Calculated properties

HSE06 predicts that ordered Cs$_{0.5}$Li$_{0.5}$MgBi in P$\bar{3}$m1, No. 164 has a calculated bandgap of 1.16 eV.
DD-r²SCANH with spin-orbit coupling gives LiGaSi2O6 in C2/c a calculated bandgap of 8.64 eV.
r²SCANh predicts that ordered CsTe$_{0.5}$S$_{1.5}$ in Pnma, No. 62 has a calculated bandgap of 3.34 eV.
r²SCAN predicts that ThFe$_5$ in P6/mmm, No. 191 has a calculated bandgap of 0.00 eV.
r²SCANh gives RbLiHfO$_3$ in Cmcm, No. 63 a calculated bandgap of 5.85 eV.
HSE06 gives Rb$_3$V$_3$O$_8$ in P$\bar{3}$m1, No. 164 a calculated bandgap of 2.79 eV.
HSE06 gives Rb2NaLuF6 in Fm-3m a calculated bandgap of 8.65 eV.
r²SCAN+U predicts that Co3Fe2TiO8 in R-3m has a calculated bandgap of 1.76 eV.
HSE06 predicts that Co2HNaO4 in P21/m has a calculated bandgap of 4.02 eV.
PBEsol gives ThPt$_5$Sn in R$\bar{3}$m, No. 166 a calculated bandgap of 0.00 eV.
r²SCAN+U predicts that Li$_2$NiMn$_2$TiO$_8$ in C2/m, No. 12 has a calculated bandgap of 1.51 eV.
HSE06 predicts that Cu2ZnGa2S5 in C222 has a calculated bandgap of 1.97 eV.